Computed values

crystal  system  functional  remark  monolayer formation energy per molecule from the uncoated substrate and the vapor (negative values favorable) [eV]  energy change per unit area on reaction of the gas with the uncoated surface (negative if energy is released) [eV/nm²]
alpha-phase Al₂O₃ with a clean exposed (0001) plane  ordered monolayer of the phosphonic acid C4H11O3P (R-PO(OH)2 → RPO3H* + H*, R = butyl, H* on a surface anion), grafting density 3.41 molecules/nm², 2 per simulation cell  rev-vdW-DF2  not checked against measurements; protons moved, so the layer isn't quite the equation's product; includes a rearrangement of the surface  -3.84  -13.1